Calculated properties

[r2SCAN+U] rhombohedral NiMnAl2O6 (R3, No. 146): shear modulus μ = 136 GPa, E-modulus = 342 GPa
[r2SCAN] cubic LiMgCuGa (F-43m, No. 216): shear modulus μ = 18 GPa, E-modulus = 48 GPa